{"compound": "Ca2VO3", "space_group": "Immm", "method": "r²SCAN+D3(BJ)", "largest spin moment on one atom [μB]": 2.320}
{"compound": "TlFeBr3(0 0 1) slab", "space_group": "Pnma", "system": "t_film = 22.6 Å", "method": "r²SCAN+rVV10", "largest spin moment on one atom [μB]": 3.606}
{"compound": "NaLi2CrO4", "space_group": "I-42m", "system": "neutral Cr vacancy, 32-atom simulation cell", "method": "HSE06", "largest spin moment on one atom [μB]": 0.932}
{"compound": "NbWV2O8", "space_group": "Cm", "method": "HSE03", "largest spin moment on one atom [μB]": 1.751}
{"compound": "NdSF", "space_group": "P4/nmm", "method": "HSE06", "largest spin moment on one atom [μB]": 2.839}
{"compound": "VSnS4", "space_group": "Pmn21", "system": "2D sheet, 1 monolayer", "method": "HISS", "largest spin moment on one atom [μB]": 1.065}
{"compound": "NdNi2B2C", "space_group": "I4/mmm", "method": "r²SCAN", "largest spin moment on one atom [μB]": 2.686}
{"compound": "Ce6CoSn2", "space_group": "P-62m", "method": "AM05+SOC", "remark": "doubtful", "largest spin moment on one atom [μB]": 0.110}
{"compound": "GdVO4", "space_group": "I41/a", "system": "(001) surface, 8.5 Å film", "method": "PBEsol", "largest spin moment on one atom [μB]": 6.878}
{"compound": "SbFeO2F2", "space_group": "C2/c", "method": "PBEsol", "largest spin moment on one atom [μB]": 3.839}
{"compound": "BaSr2RhO5", "space_group": "Immm", "system": "(100) surface, 3.8 Å film", "method": "HSE06", "largest spin moment on one atom [μB]": 0.638}
{"compound": "BaCuCrTe3", "space_group": "P21/m", "method": "r²SCAN+rVV10", "largest spin moment on one atom [μB]": 3.346}
{"compound": "BaVF6", "space_group": "R-3", "method": "WC", "largest spin moment on one atom [μB]": 0.921}
{"compound": "Rb2FeI4", "space_group": "P21", "method": "PBEsol", "largest spin moment on one atom [μB]": 3.290}
{"compound": "Y2VO5", "space_group": "C2/c", "method": "AM05", "largest spin moment on one atom [μB]": 0.871}
{"compound": "Ca3CrN3", "space_group": "Cmcm", "system": "(001) surface, 5.0 Å film", "method": "PBEsol", "largest spin moment on one atom [μB]": 0.234}